Within DFT (r2SCAN), an In atom (bonded to 5 O; 2.65 Å from the defect) at interstitial H (charge +1; as a hydroxyl; nearest metals Ga at 2.5 Å, Ga at 2.6 Å, In at 2.6 Å, Ga at 2.9 Å and Zn at 3.1 Å) in glassy InGaZnO₄ (remark: such values missed their lab check, which had only other elements; a learned potential made the glass) is found to have a ¹¹⁵In nuclear quadrupole coupling constant (C_Q) of 324 MHz and a ηQ of 0.70.